Tl3Np2O7 (P-1)
functional: DFT-r2SCAN
cohesive energy per atom: 5.20 eV per atom
theoretical density: 9.52 g/cm^3

K2Np2O7Tl (Cc)
functional: DFT-r2SCAN
cohesive energy per atom: 5.33 eV per atom
theoretical density: 7.08 g/cm^3

Br6CsNpSr (Cc)
functional: r²SCAN+rVV10
cohesive energy per atom: 3.93 eV per atom
theoretical density: 4.71 g/cm^3

BaS5U2 (I4/mcm)
functional: DFT-r2SCAN
cohesive energy per atom: 5.49 eV per atom
theoretical density: 6.56 g/cm^3

Ag2Ba6O (Pc)
functional: DFT-r2SCAN
cohesive energy per atom: 3.01 eV per atom
electronic DOS g(EF): 0.62 per eV per atom
unrenormalised electronic heat capacity coefficient: 13.14 mJ/(mol K²)
theoretical density: 4.82 g/cm^3

Ba4PtRh (P2_1/c)
functional: DFT-r2SCAN
cohesive energy per atom: 3.66 eV per atom
electronic DOS g(EF): 0.59 per eV per atom
unrenormalised electronic heat capacity coefficient: 8.40 mJ/(mol K²)
theoretical density: 5.55 g/cm^3

GaMn2Zn (Pmmn)
functional: DFT-r2SCAN
cohesive energy per atom: 2.86 eV per atom
electronic DOS g(EF): 0.50 per eV per atom
unrenormalised electronic heat capacity coefficient: 4.72 mJ/(mol K²)
theoretical density: 7.18 g/cm^3

K3Np2O7 (C2)
functional: DFT-r2SCAN
cohesive energy per atom: 5.41 eV per atom
theoretical density: 5.81 g/cm^3